Simulation summary

| compound | symmetry | theory | result |
|---|---|---|---|
| YSc2In3N6 | P3m1 | DFT-r2SCAN | lowest optical-branch frequency at the BZ center (negative for an imaginary mode) 67.43 cm⁻¹; mean κ_lat (T = 300 K) 8.226 W/m·K; in-plane (⊥ c) lattice thermal conductivity at 300 K 9.308 W/m·K; average lattice thermal conductivity of the isotopically pure crystal at 300 K 8.231 W/m·K |
| Hf2NbSi | P4/mmm | DFT-HSE06 | lowest optical-branch frequency at the BZ center (negative for an imaginary mode) 94.59 cm⁻¹ |
| orthorhombic ordered GaAs0.4Sb0.6 | Imm2, no. 44 | PET-OMat-S (machine-learned potential) | lowest optical-branch frequency at the BZ center (negative for an imaginary mode) 46.07 cm⁻¹ |
| tetragonal ordered Sc0.875Ga0.125N | I4/mmm, no. 139 | DFT-PBEsol | lowest optical-branch frequency at the BZ center (negative for an imaginary mode) 79.26 cm⁻¹ |